{"formula": "V5Co", "sg": "Cmmm", "case": "(100) surface", "xc": "r2SCAN meta-GGA", "surface energy per unit area [J m⁻²]": 2.6}